DFT results

A thin (110)-oriented layer of Ag2 Ta3 (thickness: approx. 7 Å) was studied in GGA-PBEsol, where its electronic density of states near the Fermi level (within about 0.2 eV) equals 0.705 states/eV per atom.
A (100)-oriented surface of Mn1 Sb2 Sr1 in #129 (8.7 Å slab) was studied in GGA-PBEsol (remark: not the ground state), where its electronic density of states near the Fermi level (within about 0.2 eV) equals 0.690 states/eV per atom, its spin polarisation in the vicinity of the Fermi level equals 5.27 % and its maximum local spin moment equals 2.901 Bohr magnetons.
A (10$\bar{1}$1)-oriented surface of Al4 Co3 in #166 (6.8 Å slab) was studied in r²SCAN, where its electronic density of states near the Fermi level (within about 0.2 eV) equals 0.435 states/eV per atom, its spin polarisation in the vicinity of the Fermi level equals -43.33 % and its maximum local spin moment equals 1.415 Bohr magnetons.
Within optPBE-vdW, Ga2 Sr1 Zn1 in #63 is found to have an electronic density of states near the Fermi level (within about 0.2 eV) of 0.364 states/eV per atom.
Ru1 Ti3 in #63 was studied in r²SCAN, where its electronic density of states near the Fermi level (within about 0.2 eV) equals 0.880 states/eV per atom.
A (111)-oriented surface of Ga3 Y1 in #221 (7.3 Å slab) was studied in DFT-LDA, where its electronic density of states near the Fermi level (within about 0.2 eV) equals 0.617 states/eV per atom.
Within HSE, a (010)-oriented surface of Co2 Ge3 in #15 (9.9 Å slab) is found to have an electronic density of states near the Fermi level (within about 0.2 eV) of 0.280 states/eV per atom.
A (101)-oriented surface of Ag1 Au4 Mn1 in #123 (9.4 Å slab) was studied in HSEsol (remark: not the ground state; doubtful), where its electronic density of states near the Fermi level (within about 0.2 eV) equals 0.285 states/eV per atom and its spin polarisation in the vicinity of the Fermi level equals 7.66 %.
Within GGA-PBEsol, a (010)-oriented surface of Co1 In2 in #70 (4.7 Å slab) is found to have an electronic density of states near the Fermi level (within about 0.2 eV) of 0.929 states/eV per atom, a spin polarisation in the vicinity of the Fermi level of -23.59 % and a maximum local spin moment of 0.887 Bohr magnetons.
A (110)-oriented surface of Ir3 Ru1 in #123 (9.5 Å slab) was studied in GGA-PBEsol (remark: doubtful), where its electronic density of states near the Fermi level (within about 0.2 eV) equals 0.988 states/eV per atom.
Within HSE, the (11-20) surface of Pt2NiAg in R-3m (8.2 Å film) is found to have an electronic density of states near the Fermi level (within about 0.2 eV) of 0.283 states/eV per atom, a spin polarisation in the vicinity of the Fermi level of -42.17 % and a maximum local spin moment of 1.481 Bohr magnetons.
Within r²SCAN, a (100)-oriented surface of Al1 Ba1 Mg1 Pt2 in #119 (6.4 Å slab) is found to have an electronic density of states near the Fermi level (within about 0.2 eV) of 0.445 states/eV per atom.
Within GGA-PBEsol, a (010)-oriented surface of Pd13 Rh2 in #2 (11.6 Å slab) is found to have an electronic density of states near the Fermi level (within about 0.2 eV) of 2.063 states/eV per atom and a maximum local spin moment of 0.000 Bohr magnetons.
Within r²SCAN, the (110) surface of Zr in Fm-3m (14.2 Å film) is found to have an electronic density of states near the Fermi level (within about 0.2 eV) of 1.382 states/eV per atom.
A (110)-oriented surface of Au1 Cu1 Ga2 La1 in #129 (4.3 Å slab) was studied in HSE, where its electronic density of states near the Fermi level (within about 0.2 eV) equals 0.550 states/eV per atom.
Within r²SCAN, a (11$\bar{2}$0)-oriented surface of Ag1 Ba1 Si1 in #194 (10.9 Å slab) is found to have an electronic density of states near the Fermi level (within about 0.2 eV) of 0.826 states/eV per atom.
Within DFT-LDA, a (110)-oriented surface of W in #223 (15.1 Å slab) is found to have an electronic density of states near the Fermi level (within about 0.2 eV) of 0.795 states/eV per atom.
Within r²SCAN, a thin (110)-oriented layer of Ag1 Au1 Sc1 Y1 (t ≈ 10 Å, outermost Ag atoms replaced with Zn) is found to have an electronic density of states near the Fermi level (within about 0.2 eV) of 0.873 states/eV per atom.
A (101)-oriented surface of Co1 Rh1 in #123 (10.5 Å slab) was studied in HISS, where its electronic density of states near the Fermi level (within about 0.2 eV) equals 0.391 states/eV per atom, its spin polarisation in the vicinity of the Fermi level equals -45.55 % and its maximum local spin moment equals 2.481 Bohr magnetons.
Within GGA-PBEsol, a (11-20) film of NiAuSnSb (about 10 Å thick (on the ordered crystal's own axes)) is found to have an electronic density of states near the Fermi level (within about 0.2 eV) of 0.535 states/eV per atom.
Within HSE, the (110) surface of Sr5Ca2 in C2/m (10.6 Å film) is found to have an electronic density of states near the Fermi level (within about 0.2 eV) of 1.117 states/eV per atom.
Within HSE, a (11$\bar{2}$0)-oriented surface of Mg2 Pd3 Sn2 in #160 (4.5 Å slab) is found to have an electronic density of states near the Fermi level (within about 0.2 eV) of 0.316 states/eV per atom.
A (11$\bar{2}$0)-oriented surface of Au4 Ba1 Sr1 in #191 (4.8 Å slab) was studied in r²SCAN, where its electronic density of states near the Fermi level (within about 0.2 eV) equals 0.260 states/eV per atom.
Within DFT-LDA, Sc4C2SSe in P-6m2 is found to have an electronic density of states near the Fermi level (within about 0.2 eV) of 0.100 states/eV per atom.